formula & space group & case & method & remark & result \\
\hline
Ta3Ge2 & P4/mbm & (100) surface, 10.2 Å film & optPBE-vdW & - & mean density of states in a window of roughly ±0.2 eV centred on E$_F$ 0.537 states/eV per atom \\
Ga7AlAsSb7 & R3m & neutral Al-on-Sb antisite (site 7 of 7), 48-atom cell & HSE06 & doubtful & net spin magnetisation per cell 0.500 μ_B; largest atomic spin magnetic moment 0.040 μ_B \\
TiCoAl intermetallic & #189 & - & PBEsol+DMFT & - & maximum PM-phase persistent d-shell moment 0.290 μ_B; largest instantaneous d-shell magnetic moment 1.617 μ_B; m*/m$_{band}$ 1.447 \\
Pt4Mg5Ga & C2/m & - & r2SCAN & - & formation energy per atom -0.75 eV atom⁻¹ \\